- Al2Se2ClBr [Pmm2], -2.4% biaxial strain in the (001) plane: PBE0 calculated Eg 2.39 eV
- Bi₃S₂SbTe₄ [Cm], [100]–[010] shear strain: +2.25%: DFT (LDA) ⟨dNN⟩ 2.886 Å, shortest bond length from S to its first coordination sphere 2.589 Å, maximum first-shell bond length around sulfur 3.174 Å
- C₃Ge₃Si₂ [P3m1]: DFT (PBEsol) mean density of states in a window of roughly ±0.2 eV centred on EF 0.266 states/eV per atom
- MnAsTe3 [C2/m]: rev-vdW-DF2 calculated density 6.246 g/cm3, ⟨dNN⟩ 2.630 Å, length of lattice vector a 7.140 Å, length of lattice vector b 12.02 Å, lattice parameter c 6.720 Å, lattice parameter β (conventional cell) 109.0 degrees